First-principles data

Q: What does DFT-r2SCAN give for Nb₄GaC₂ [P6₃/mmc, No. 194]?
A: The shear modulus μ is 116 GPa and the Young's modulus (Y) is 293 GPa.

Task: estimate the DFT-r2SCAN result for Ba₂W₃O₁₀ [C2/m, No. 12].
Answer: shear modulus μ 69 GPa and Young's modulus (Y) 176 GPa

Task: estimate the r2SCAN+rVV10 result for MnZnGa [P63/mmc].
Answer: shear modulus μ 47 GPa and Young's modulus (Y) 119 GPa

Q: What does DFT-r2SCAN give for ScTiGe₄ [Amm2, No. 38]?
A: The shear modulus μ is 71 GPa and the Young's modulus (Y) is 171 GPa.

Q: What does r2SCAN+rVV10 give for RbCeCuSe₃ [Cmcm, No. 63]?
A: The shear modulus μ is 19 GPa and the Young's modulus (Y) is 48 GPa.

Task: estimate the DFT-r2SCAN result for Zr₅CdIn₃ [P6₃/mcm, No. 193].
Answer: shear modulus μ 55 GPa and Young's modulus (Y) 140 GPa

Q: What does DFT-r2SCAN give for Ca3IrO6 [P21/c]?
A: The shear modulus μ is 62 GPa and the Young's modulus (Y) is 160 GPa.

Q: What does r2SCAN+U give for KNiPO₄ [Pna2₁, No. 33]?
A: The shear modulus μ is 29 GPa and the Young's modulus (Y) is 75 GPa.

Task: estimate the DFT-r2SCAN result for Na₃LiTeO₅ [P1̄, No. 2].
Answer: shear modulus μ 43 GPa and Young's modulus (Y) 106 GPa

Q: What does DFT-r2SCAN give for half-Heusler YPdSb?
A: The shear modulus μ is 48 GPa and the Young's modulus (Y) is 123 GPa.

Q: What does r2SCAN+U give for CaCoTi(AsO4)3 [R3c]?
A: The shear modulus μ is 45 GPa and the Young's modulus (Y) is 119 GPa.

Task: estimate the DFT-r2SCAN result for Cu₇Ge₃ [C2/m, No. 12].
Answer: shear modulus μ 36 GPa and Young's modulus (Y) 99 GPa